Simulation summary

Q: What does transition-state theory on ωB97M-V//r2SCAN+rVV10 give for H2 adsorbed on amorphous SiO2 with 4.1 OH per nm², carrying the product of O-H* + Ru(EtCp)(dmpd) → O-Ru(EtCp)* + Hdmpd (1.45 nm² cell, gas at 10 Pa) (remark: not checked against measurements; one patch of a glass that a learned potential made; the precursor's own reaction is doubtful; the slab has a lower form)?
A: The lg θ_eq for molecular adsorption at 250 °C, with no reactions considered is -7.0.

Task: estimate the HSE06 result for Sr-doped polar orthorhombic Hf0.25Zr0.75O2 (Pca2₁) with Sr on 3.12% of cation sites and charge-compensating vacancies on 1.56% of O sites (fully relaxed, one Zr24Hf7SrO63 special quasirandom structure (SQS), single-domain, x_1 along the long axis and x_3 along P, with P referenced to fluorite) (remark: not checked against measurements).
Answer: piezoelectric tensor element e33 -1.30 C m⁻², piezoelectric tensor element e31 -1.81 C m⁻², piezoelectric tensor element e32 -1.74 C m⁻², piezoelectric tensor element e15 -0.32 C m⁻² and piezoelectric tensor element e24 0.54 C m⁻²